{"compound": "SiMe3Cl adsorbed on GaAs(100)-(2×2), ending in As-S pairs", "system": "molecular adsorption, coverage 0.78 nm⁻²", "method": "r²SCAN+rVV10", "shortest non-bonded adsorbate Cl to surface Ga distance [angstrom]": 3.45, "largest Δr(Si–Cl) upon adsorption [angstrom]": 0.029}